DFT results

## tantalum monoarsenide (space group I41md, no. 109), unsupported (001) film with a thickness of 1.17 nm, made, 8 atomic planes, different top and bottom terminations (top: Ta), ordered array of 8.4 O adatoms per nm² on the upper surface, at 300 K, current flow in the poorer-conducting in-plane ⟨100⟩ direction
PBEsol on rescaled r2SCAN geometries results
remark: not checked against measurements; for the clean film: a lower magnetic state may have been missed
ballistic conductance ratio G/G_clean (same crystallographic direction): 0.692

## elementary step H2O(ads) + I(ads) → HI(ads) + OH(ads) on η2-CuAl(001) (Al/Cu termination, axes b < c < a)
harmonic transition-state theory on RPBE//rev-vdW-DF2 results
remark: a lower minimum lies just before the saddle
base-10 logarithm of the per-site forward rate constant in s⁻¹ at 200 °C and unit coverages: 4.8
base-10 logarithm of the per-site forward rate constant in s⁻¹ at 300 °C and unit coverages: 6.4
base-10 logarithm of the per-site forward rate constant in s⁻¹ at 400 °C and unit coverages: 7.5

## CH3CH(CH2)CH3 elimination from surface-bound Al(CH3CH(CH2)CH3)3Cl, giving adsorbed Al(CH3CH(CH2)CH3)2Cl and adsorbed CH3CH(CH2)CH3, on Al-terminated D023 ZrAl3(110)
harmonic transition-state theory on rev-vdW-DF2 results
remark: this method missed its lab check on barriers; the barrier may be too low, as DFT didn't follow the whole path
log10(k1/s⁻¹), forward step, T = 200 °C: 9.5
log10(k1/s⁻¹), forward step, T = 300 °C: 10.3
log10(k1/s⁻¹), forward step, T = 400 °C: 10.8
log₁₀(k_−1/s⁻¹), reverse step, per site with θ = 1 for each reacting adsorbate, T = 300 °C: 4.9

## Si52N56H16 model of Si-rich a-SiN:H with 13% hydrogen content, reaction Si-H + H2 → Si-H + H2 of one molecule with one Si-H bond, cleavage of one typical 1.48 Å bond between the attacked Si (bonded to 1 H, 3 N) and H (bonded to 1 Si)
PBE0-D3(BJ) on r2SCAN+rVV10 geometries results
remark: not checked against measurements; the glass is a bond-switching model
pre-reactive complex energy relative to the separated reactants (free molecule and empty glass): -0.15 eV